Crystal  Symmetry  Case  Theory  Result
Li2NiW2O8  P-1  at 600 K  r²SCAN+U  lattice thermal conductivity (a) 3.0 W/(m K); lattice thermal conductivity (b) 2.8 W/(m K); lattice thermal conductivity (c) 2.8 W/(m K)
Y2MoO5  Pnma  at 600 K  r²SCAN+U  lattice thermal conductivity (a) 3.7 W/(m K); lattice thermal conductivity (b) 5.2 W/(m K); lattice thermal conductivity (c) 3.8 W/(m K)
RbEu2Br5  I4/mcm  at 300 K  r²SCAN+rVV10  lattice thermal conductivity 0.68 W/(m K); isotopically pure lattice thermal conductivity 0.68 W/(m K); lattice thermal conductivity in 100 nm grains 0.60 W/(m K); lattice thermal diffusivity 0.52 mm²/s; isochoric heat capacity 1.30 MJ/(m³ K); heat capacity weighted anharmonic linewidth percent of frequency 4.3
full-Heusler Fe2TiGe  Fm-3m  at 300 K  r2SCAN meta-GGA  lattice thermal conductivity 45 W/(m K); isotopically pure lattice thermal conductivity 58 W/(m K); lattice thermal conductivity in 100 nm grains 29 W/(m K); lattice thermal diffusivity 14 mm²/s; isochoric heat capacity 3.10 MJ/(m³ K); heat capacity weighted anharmonic linewidth percent of frequency 0.17
MgSn2O3  Pnma  at 300 K  r2SCAN meta-GGA  lattice thermal conductivity (a) 2.8 W/(m K); lattice thermal conductivity (b) 6.3 W/(m K); lattice thermal conductivity (c) 2.9 W/(m K)
ZrRuI6  P31m  at 600 K  r²SCAN+rVV10  lattice thermal conductivity 0.64 W/(m K); isotopically pure lattice thermal conductivity 0.64 W/(m K); lattice thermal conductivity in 100 nm grains 0.56 W/(m K); lattice thermal diffusivity 0.56 mm²/s; isochoric heat capacity 1.14 MJ/(m³ K); heat capacity weighted anharmonic linewidth percent of frequency 4.8
Ba2AlTaO6  R-3m  at 300 K  r2SCAN meta-GGA  lattice thermal conductivity (a) 4.7 W/(m K); lattice thermal conductivity (b) 4.7 W/(m K); lattice thermal conductivity (c) 5.7 W/(m K)
Y2ScAlO6  P2_1/c  at 600 K  r2SCAN meta-GGA  lattice thermal conductivity (a) 3.6 W/(m K); lattice thermal conductivity (b) 3.3 W/(m K); lattice thermal conductivity (c) 3.6 W/(m K)
corundum-type Co4Nb2O9  -  at 300 K  r²SCAN+U  lattice thermal conductivity (a) 4.5 W/(m K); lattice thermal conductivity (b) 4.5 W/(m K); lattice thermal conductivity (c) 4.4 W/(m K)
CaPtGeO6  P-31c  at 300 K  r2SCAN meta-GGA  lattice thermal conductivity 9.6 W/(m K); isotopically pure lattice thermal conductivity 9.7 W/(m K); lattice thermal conductivity in 100 nm grains 6.3 W/(m K); lattice thermal diffusivity 3.8 mm²/s; isochoric heat capacity 2.49 MJ/(m³ K); heat capacity weighted anharmonic linewidth percent of frequency 1.3
NiAu2F8  P2_1/c  at 600 K  r²SCAN+U  lattice thermal conductivity (a) 1.5 W/(m K); lattice thermal conductivity (b) 0.55 W/(m K); lattice thermal conductivity (c) 1.2 W/(m K)
MgVO(AsO4)  P2_12_12_1  at 300 K  r2SCAN meta-GGA  lattice thermal conductivity (a) 1.4 W/(m K); lattice thermal conductivity (b) 1.5 W/(m K); lattice thermal conductivity (c) 1.9 W/(m K)
Cu2ZnGeTe2S2  C2  at 300 K  r2SCAN meta-GGA  lattice thermal conductivity 6.3 W/(m K); isotopically pure lattice thermal conductivity 6.5 W/(m K); lattice thermal conductivity in 100 nm grains 2.9 W/(m K); lattice thermal diffusivity 3.7 mm²/s; isochoric heat capacity 1.72 MJ/(m³ K); heat capacity weighted anharmonic linewidth percent of frequency 2.1
PrAsO4  I4_1/a  at 300 K  r2SCAN meta-GGA  lattice thermal conductivity (a) 9.1 W/(m K); lattice thermal conductivity (b) 9.1 W/(m K); lattice thermal conductivity (c) 6.6 W/(m K)
SrMn(BO3)2  R-3  at 300 K  r²SCAN+U  lattice thermal conductivity (a) 11 W/(m K); lattice thermal conductivity (b) 11 W/(m K); lattice thermal conductivity (c) 5.9 W/(m K)
α-Li3BO3  -  at 600 K  r2SCAN meta-GGA  lattice thermal conductivity 3.8 W/(m K); isotopically pure lattice thermal conductivity 3.9 W/(m K); lattice thermal conductivity in 100 nm grains 3.4 W/(m K); lattice thermal diffusivity 0.92 mm²/s; isochoric heat capacity 4.14 MJ/(m³ K); heat capacity weighted anharmonic linewidth percent of frequency 6.1
LiSr4Si4N8F  P4nc  at 600 K  r2SCAN meta-GGA  lattice thermal conductivity (a) 2.9 W/(m K); lattice thermal conductivity (b) 2.9 W/(m K); lattice thermal conductivity (c) 4.0 W/(m K)
Ba5Ir2O9  P321  at 300 K  r2SCAN meta-GGA  lattice thermal conductivity (a) 1.5 W/(m K); lattice thermal conductivity (b) 1.5 W/(m K); lattice thermal conductivity (c) 2.2 W/(m K)
ZnBeTe2  Pmn2_1  at 300 K  r²SCAN+rVV10  lattice thermal conductivity 17 W/(m K); isotopically pure lattice thermal conductivity 18 W/(m K); lattice thermal conductivity in 100 nm grains 7.1 W/(m K); lattice thermal diffusivity 11 mm²/s; isochoric heat capacity 1.49 MJ/(m³ K); heat capacity weighted anharmonic linewidth percent of frequency 0.62
Li4RuH6  R-3c  at 300 K  r2SCAN meta-GGA  lattice thermal conductivity (a) 3.1 W/(m K); lattice thermal conductivity (b) 3.1 W/(m K); lattice thermal conductivity (c) 4.1 W/(m K)
MnZr2TaO8  C2/m  at 300 K  r²SCAN+U  lattice thermal conductivity 7.2 W/(m K); isotopically pure lattice thermal conductivity 7.3 W/(m K); lattice thermal conductivity in 100 nm grains 5.3 W/(m K); lattice thermal diffusivity 2.7 mm²/s; isochoric heat capacity 2.65 MJ/(m³ K); heat capacity weighted anharmonic linewidth percent of frequency 2.8
Cu4HfTe4  I-42m  at 300 K  r²SCAN+rVV10  lattice thermal conductivity 3.6 W/(m K); isotopically pure lattice thermal conductivity 3.6 W/(m K); lattice thermal conductivity in 100 nm grains 1.9 W/(m K); lattice thermal diffusivity 2.2 mm²/s; isochoric heat capacity 1.65 MJ/(m³ K); heat capacity weighted anharmonic linewidth percent of frequency 2.8
Sr3AlN3  P63/m  at 300 K  r2SCAN meta-GGA  lattice thermal conductivity (a) 4.2 W/(m K); lattice thermal conductivity (b) 4.2 W/(m K); lattice thermal conductivity (c) 6.9 W/(m K)
NiO2  R-3m  at 600 K  r²SCAN+U+rVV10  lattice thermal conductivity (a) 170 W/(m K); lattice thermal conductivity (b) 170 W/(m K); lattice thermal conductivity (c) 2.6 W/(m K)
MgTiRhAl  F-43m  at 600 K  r2SCAN meta-GGA  lattice thermal conductivity 5.7 W/(m K); isotopically pure lattice thermal conductivity 5.7 W/(m K); lattice thermal conductivity in 100 nm grains 4.5 W/(m K); lattice thermal diffusivity 2.1 mm²/s; isochoric heat capacity 2.66 MJ/(m³ K); heat capacity weighted anharmonic linewidth percent of frequency 2.1
KCrSnS4  Pm  at 600 K  r2SCAN meta-GGA  lattice thermal conductivity 1.7 W/(m K); isotopically pure lattice thermal conductivity 1.7 W/(m K); lattice thermal conductivity in 100 nm grains 1.3 W/(m K); lattice thermal diffusivity 1.0 mm²/s; isochoric heat capacity 1.64 MJ/(m³ K); heat capacity weighted anharmonic linewidth percent of frequency 5.1
InGa2MoO6  C2/c  at 300 K  r²SCAN+U  lattice thermal conductivity 21 W/(m K); isotopically pure lattice thermal conductivity 21 W/(m K); lattice thermal conductivity in 100 nm grains 8.7 W/(m K); lattice thermal diffusivity 8.1 mm²/s; isochoric heat capacity 2.57 MJ/(m³ K); heat capacity weighted anharmonic linewidth percent of frequency 0.80
Ba3GaS4Cl  Pnma  at 300 K  r²SCAN+rVV10  lattice thermal conductivity (a) 0.75 W/(m K); lattice thermal conductivity (b) 0.90 W/(m K); lattice thermal conductivity (c) 0.78 W/(m K)
K2Co3V2O8(OH)2  C2/m  at 300 K  r²SCAN+U  lattice thermal conductivity 3.4 W/(m K); isotopically pure lattice thermal conductivity 3.4 W/(m K); lattice thermal conductivity in 100 nm grains 2.5 W/(m K); lattice thermal diffusivity 1.4 mm²/s; isochoric heat capacity 2.48 MJ/(m³ K); heat capacity weighted anharmonic linewidth percent of frequency 3.4
MgFe3Cr8O16  P-4m2  at 600 K  r²SCAN+U  lattice thermal conductivity (a) 8.5 W/(m K); lattice thermal conductivity (b) 8.5 W/(m K); lattice thermal conductivity (c) 8.2 W/(m K)
InAl2P3  Cc  at 300 K  r2SCAN meta-GGA  lattice thermal conductivity 24 W/(m K); isotopically pure lattice thermal conductivity 24 W/(m K); lattice thermal conductivity in 100 nm grains 7.2 W/(m K); lattice thermal diffusivity 15 mm²/s; isochoric heat capacity 1.59 MJ/(m³ K); heat capacity weighted anharmonic linewidth percent of frequency 0.48
PrCuS2  P2_1/c  at 300 K  r2SCAN meta-GGA  lattice thermal conductivity (a) 1.1 W/(m K); lattice thermal conductivity (b) 1.3 W/(m K); lattice thermal conductivity (c) 1.2 W/(m K)